DFT results

SevenNet-l3i5 (machine-learned potential) run on CsHgNO3Cl2 (P63/mmc) finished: E_f = -0.9 eV/atom
PBEsol run on RhCo4Ga5 (P4/mmm), +0.5% uniaxial strain along [001] finished: net spin moment = 0.1 Bohr magnetons per atom
WC run on Nb3Si2 (P4/mbm), +1.6% biaxial strain in the (100) plane finished: D(E) averaged from about 0.2 eV below to about 0.2 eV above E_F = 0.687 states/eV per atom
r2SCAN run on BaPrAlO₄ (Cmcm, orthorhombic) finished: net spin moment = 0.3 Bohr magnetons per atom
r2SCAN run on MnNiSi (P6₃/mmc, hexagonal), at a pressure of 3 GPa finished: D(E) averaged from about 0.2 eV below to about 0.2 eV above E_F = 0.635 states/eV per atom, spin polarization near the Fermi level = -53.77 %, largest atomic spin magnetic moment = 3.450 μ_B
HSE12s run on Mo₂CrTaN₄ (P3̄m1, trigonal), keeping the Mo₂CrRuN₄ lattice finished: D(E) averaged from about 0.2 eV below to about 0.2 eV above E_F = 0.167 states/eV per atom, isotropic shear modulus μ (Hill approximation) = 247.7 GPa, modulus of elasticity (Hill average) = 615.4 GPa, c11 = 669.7 GPa, c12 = 238.1 GPa, c13 = 222.7 GPa
PET-MAD-S 1.6 (machine-learned potential) run on Ba2Cu2AsSbF2 (P4mm) (remark: doubtful: it relaxed to a cell whose proportions differ from the given one's by over 8%; without LO-TO splitting) finished: highest optical phonon frequency at Γ = 262 1/cm
r2SCAN run on Sr₃PbS₄ (P4/mmm, tetragonal) finished: bulk elastic modulus = 54 GPa